Calculated properties

Compound & Case & Theory & Remark & ¹¹⁵In quadrupolar coupling constant C_Q [MHz] & EFG asymmetry parameter η \\
\hline
low-density amorphous InGaZnO₄ (4.75 g/cm³) & In atom (bonded to 6 O; 3.80 Å from the defect) at an O vacancy holding one H (charge -1; as H on metal; the missing O was bonded to 2 Ga and 1 Zn; nearest metals Zn at 1.7 Å, Ga at 1.7 Å, Ga at 2.9 Å, Ga at 3.5 Å and In at 3.8 Å) & DFT-r2SCAN & such values missed their lab check, which had only other elements; a learned potential made the glass; metals trap two of the electrons, and in HSE06 such forms are almost never as stable as charge +1 & 109 & 0.27 \\